{"compound": "CrCu2Pd5", "space_group": "Pbam, orthorhombic", "method": "r²SCAN", "quadrupole coupling size (Cu) [MHz]": 4.87, "highest NQR line (Cu) [MHz]": 2.58}
{"compound": "CsMgCl3", "space_group": "P63/mmc", "method": "r2SCAN+rVV10", "quadrupole coupling size (Mg) [MHz]": 1.09, "highest NQR line (Mg) [MHz]": 0.328, "field gradient Vzz (Cl) [×10²¹ V/m²]": -4.65, "field gradient's asymmetry (Cl)": 0.28, "quadrupole coupling size (Cl) [MHz]": 9.19, "highest NQR line (Cl) [MHz]": 4.65}
{"compound": "AlNaO5U", "space_group": "C2/c, monoclinic", "method": "r²SCAN", "quadrupole coupling size (Al) [MHz]": 2.98, "highest NQR line (Al) [MHz]": 0.813, "field gradient Vzz (U) [×10²¹ V/m²]": -8.93, "field gradient's asymmetry (U)": 0.65}
{"compound": "NTa3Zn2", "space_group": "P4132, cubic", "method": "r²SCAN", "quadrupole coupling size (Zn) [MHz]": 9.01, "highest NQR line (Zn) [MHz]": 2.70, "field gradient Vzz (N) [×10²¹ V/m²]": -0.26, "field gradient's asymmetry (N)": 0.00, "quadrupole coupling size (N) [MHz]": 0.129, "highest NQR line (N) [MHz]": 0.097}
{"compound": "BiCu2Y5", "space_group": "I4/mcm, tetragonal", "method": "r²SCAN", "quadrupole coupling size (Bi) [MHz]": 96.1, "highest NQR line (Bi) [MHz]": 16.0}
{"compound": "monoclinic double perovskite CaMoO6Sr2", "method": "r²SCAN", "quadrupole coupling size (Ca) [MHz]": 0.537, "highest NQR line (Ca) [MHz]": 0.109, "field gradient Vzz (Mo) [×10²¹ V/m²]": -1.23, "field gradient's asymmetry (Mo)": 0.96, "quadrupole coupling size (Mo) [MHz]": 0.656, "highest NQR line (Mo) [MHz]": 0.175}
{"compound": "Rb2BeTiSe4", "space_group": "Fddd", "method": "r2SCAN+rVV10", "quadrupole coupling size (Be) [MHz]": 0.096, "highest NQR line (Be) [MHz]": 0.048, "field gradient Vzz (Ti) [×10²¹ V/m²]": -1.31, "field gradient's asymmetry (Ti)": 0.72, "quadrupole coupling size (Ti) [MHz]": 7.83, "highest NQR line (Ti) [MHz]": 1.59}
{"compound": "Co5Mn2Ti", "space_group": "I4/mmm, tetragonal", "method": "r²SCAN", "quadrupole coupling size (Mn) [MHz]": 6.60, "highest NQR line (Mn) [MHz]": 1.98}
{"compound": "AlGe3La2Rh4", "space_group": "P-4m2, tetragonal", "method": "r²SCAN", "quadrupole coupling size (Al) [MHz]": 3.47, "highest NQR line (Al) [MHz]": 1.04}
{"compound": "CsF6LiRh", "space_group": "P312, trigonal", "method": "r²SCAN", "quadrupole coupling size (Li) [MHz]": 0.057, "highest NQR line (Li) [MHz]": 0.029, "field gradient Vzz (Rh) [×10²¹ V/m²]": -25.6, "field gradient's asymmetry (Rh)": 0.14, "field gradient Vzz (F) [×10²¹ V/m²]": 17.3, "field gradient's asymmetry (F)": 0.13}
{"compound": "CuIr3La2Sn4", "space_group": "P-4m2, tetragonal", "method": "r²SCAN", "quadrupole coupling size (Cu) [MHz]": 10.6, "highest NQR line (Cu) [MHz]": 5.32}
{"compound": "InRuSc3", "space_group": "Fmmm, orthorhombic", "method": "r²SCAN", "quadrupole coupling size (In) [MHz]": 38.3, "highest NQR line (In) [MHz]": 6.09}
{"compound": "Ca3Sc2HfAs6", "space_group": "C2/m", "method": "r²SCAN", "quadrupole coupling size (Hf) [MHz]": 87.4, "highest NQR line (Hf) [MHz]": 18.7}
{"compound": "In2LaPt", "space_group": "Cmcm, orthorhombic", "method": "r²SCAN", "quadrupole coupling size (In) [MHz]": 158, "highest NQR line (In) [MHz]": 26.3}
{"compound": "pyrochlore lanthanum zirconium oxide", "method": "r²SCAN", "quadrupole coupling size (Zr) [MHz]": 48.3, "highest NQR line (Zr) [MHz]": 14.5}
{"compound": "C2Mn2Sr", "space_group": "I4/mmm, tetragonal", "method": "r²SCAN", "quadrupole coupling size (Mn) [MHz]": 48.6, "highest NQR line (Mn) [MHz]": 14.6, "field gradient Vzz (C) [×10²¹ V/m²]": 0.69, "field gradient's asymmetry (C)": 0.00}